First-principles data

| Compound | Symmetry | Theory | Result |
|---|---|---|---|
| Ba6N3Se | P2_1/m | r2SCAN+rVV10 | states at the Fermi level per eV per atom of its element (Ba 5d) 0.079; states at the Fermi level per eV per atom of its element (N 2p) 0.052; states at the Fermi level per eV per atom of its element (Se 4p) 0.005 |
| Ir9FeZr2 | P4/mmm | DFT (r2SCAN) | states at the Fermi level per eV per atom of its element (Zr 4d) 0.26; states at the Fermi level per eV per atom of its element (Fe 3d) 0.35; states at the Fermi level per eV per atom of its element (Ir 5d) 0.69 |
| Al3Nb4Sc2C3 | C2/c | DFT (r2SCAN) | states at the Fermi level per eV per atom of its element (Sc 3d) 0.79; states at the Fermi level per eV per atom of its element (Nb 4d) 0.83; states at the Fermi level per eV per atom of its element (Al 3p) 0.22; states at the Fermi level per eV per atom of its element (C 2p) 0.11 |
| Al9Mn3Ge | P6_3/mmc | DFT (r2SCAN) | states at the Fermi level per eV per atom of its element (Mn 3d) 1.03; states at the Fermi level per eV per atom of its element (Al 3p) 0.23; states at the Fermi level per eV per atom of its element (Ge 4s) 0.021; states at the Fermi level per eV per atom of its element (Ge 4p) 0.32 |